Crystal & Space group & System & Method & Remark & Work function [eV] \\
\hline
In3Cu2RhMg3(10-10) surface & P-62m, #189 & 6.6 Å film & DFT (r2SCAN) & doubtful & 4.18 \\
Zn6AuPd2(10-10) surface & P-62m, #189 & 12.7 Å film & DFT (r2SCAN) & - & 4.62 \\
Al3Ca2(100) surface & Fdd2, #43 & 5.1 Å film & DFT (LDA) & - & 2.94 \\
MoNb8 & - & (110) slab, about 14 Å thick, with Ta for the outermost Nb & DFT (r2SCAN) & - & 4.86 \\
Ag2SiTe3(010) surface & Imm2, #44 & 19.4 Å film & DFT (PBEsol) & - & 4.72 \\
Co4Ir3(101) surface & I4/mmm, #139 & 7.9 Å film & DFT (r2SCAN) & - & 4.51 \\
GaCu2Ca2 & - & (100) slab, about 8 Å thick, with Ba for the outermost Ca & DFT (PBEsol) & - & 2.26 \\
VNbSb4(010) surface & Cm, #8 & 3.6 Å film & hybrid DFT (HSE06) & - & 4.74 \\
CuYSb2(100) surface & P4/nmm, #129 & 4.3 Å film & DFT (PBEsol) & - & 4.20 \\
Ni5V(110) surface & C2/m, #12 & 12.5 Å film & DFT (PBEsol) & - & 4.92 \\
ZnPtBa(11-20) surface & P6_3/mmc, #194 & 8.8 Å film & optB88-vdW & - & 2.14 \\
Al2PdMn(110) surface & P4/mmm, #123 & 4.0 Å film & DFT (PBEsol) & - & 4.64 \\
Mg2Ba3(101) surface & P4/mmm, #123 & 8.4 Å film & DFT (LDA) & - & 2.78 \\
V2ZrTe6 & C2/m, #12 & 2D sheet, 2 layers & optB88-vdW & - & 5.10 \\
Y3Ag3Si2Ge & P-62m & (10-10) surface, 6.0 Å film & DFT (r2SCAN) & - & 3.02 \\
TaZr2Se5Te & Cm, #8 & 2D sheet, 1 layer & rev-vdW-DF2 & doubtful & 5.05 \\